DFT results

PET-OMAD-S (machine-learned potential) predicts that MgCd₂Te₃(010) (Imm2) (20.6 Å thin film) has a surface energy of 0.26 J/m².